Simulation summary

- tetragonal Cd2GeS4 (space group I-4), (100) slab: DFT (r2SCAN) surface energy per unit area 0.70 J m-2
- Al2Se3 (space group Cc), (100) surface: DFT (r2SCAN) (remark: may be polar) surface energy per unit area 0.48 J m-2
- rhombohedral Zr15WO9N16 (space group R3), (40-41) slab: DFT (PBEsol) surface energy per unit area 1.23 J m-2
- orthorhombic CaLaGe3 (space group Cmcm), (111) slab: DFT (r2SCAN) surface energy per unit area 0.63 J m-2
- cubic Ca3Pd12Ag (space group Im-3m), (111) slab: DFT (r2SCAN) surface energy per unit area 1.15 J m-2
- hexagonal Re7MnB16 (space group P-6m2), (10-10) slab: DFT (r2SCAN) surface energy per unit area 3.28 J m-2
- orthorhombic Nb3WB4 (space group Amm2), (213) slab: DFT (r2SCAN) surface energy per unit area 3.35 J m-2
- monoclinic PtGe3O8 (space group C2/m), (20-1) slab: DFT (r2SCAN) surface energy per unit area 1.23 J m-2
- monoclinic TiVSb4 (space group P2/m), (20-1) slab: DFT (r2SCAN) surface energy per unit area 0.86 J m-2
- cubic Mg3BiN (space group Pm-3m), (110) slab: DFT (r2SCAN) surface energy per unit area 0.99 J m-2
- Rb2ZnO2 (space group Ibam), (110) surface: r2SCAN+rVV10 surface energy per unit area 0.46 J m-2
- cubic Sc6Ti20IrN27 (space group Fm-3m), (100) slab: DFT (r2SCAN) surface energy per unit area 1.33 J m-2
- rhombohedral CeMgZr3N6 (space group R3m), (10-10) slab: DFT (r2SCAN) (remark: may be polar) surface energy per unit area 1.70 J m-2
- monoclinic La2Te3O12 (space group C2/c), (100) slab: DFT (r2SCAN) (remark: perhaps lowered by a distortion) surface energy per unit area 0.73 J m-2
- monoclinic Ti(NO3)4 (space group P2_1/c), (010) slab: r2SCAN+rVV10 surface energy per unit area 0.12 J m-2
- hexagonal MgNi3B2 (space group P6_222), (11-20) slab, no spin: DFT (r2SCAN) surface energy per unit area 2.37 J m-2
- monoclinic TcGa31Sn8Sb16Te7I (space group Cm), (010) slab: r2SCAN+rVV10 surface energy per unit area 0.63 J m-2
- monoclinic Y4Hf5N10 (space group Cm), (510) slab: DFT (r2SCAN) surface energy per unit area 1.30 J m-2
- tetragonal InAlTe2 (space group I4/mcm), (100) slab: DFT (r2SCAN) surface energy per unit area 0.16 J m-2
- trigonal Ca26ThC27Se9 (space group P3m1), (02-21) slab: DFT (r2SCAN) surface energy per unit area 0.82 J m-2
- orthorhombic Sr2Ge, (100) slab: DFT (r2SCAN) surface energy per unit area 0.61 J m-2
- tetragonal Zn2SeS (space group I-42d), (102) slab: DFT (r2SCAN) surface energy per unit area 0.48 J m-2
- triclinic Ni13OsZn6Ga4 (space group P1), (201) slab, no spin: DFT (r2SCAN) surface energy per unit area 1.74 J m-2
- hexagonal Y2HfGeN2 (space group P6_3/mmc), (10-11) slab: DFT (r2SCAN) surface energy per unit area 1.35 J m-2
- TiPt6Zn (space group P4/mmm), (001) surface: DFT (r2SCAN) surface energy per unit area 1.94 J m-2
- tetragonal Ho2InGe2 (space group P4/mbm), (100) slab, another cut: DFT (r2SCAN) surface energy per unit area 0.85 J m-2
- monoclinic CuCdZnTe3 (space group C2/m), (100) slab: r2SCAN+rVV10 (remark: may be polar) surface energy per unit area 0.28 J m-2
- tetragonal Sr4AcAsSe4 (space group I4/mmm), (110) slab: r2SCAN+rVV10 surface energy per unit area 0.55 J m-2
- CaPtBi (space group F-43m), (110) surface: r2SCAN+rVV10 surface energy per unit area 0.90 J m-2
- triclinic Cs2PtGe2 (space group P-1), (001) slab: r2SCAN+rVV10 (remark: perhaps lowered by a distortion) surface energy per unit area 0.32 J m-2
- orthorhombic Y4BiS2 (space group Cmcm), (001) slab: r2SCAN+rVV10 surface energy per unit area 1.17 J m-2
- Li2MgSiSe4 (space group I-4), (110) surface: DFT (r2SCAN) surface energy per unit area 0.56 J m-2